Simulation summary

[r2SCAN+rVV10] the coincidence interface of RuAl(110) with Si-terminated 3C-SiC(111), matched at 13:20 surface cells, rotated by 16.1°, SiC strained by 0.8% and -1.3% (remark: not checked against measurements; an idealized interface): W_sep for cleavage within the RuAl, interfacial RuAl layer left on the interface = 4.72 J/m2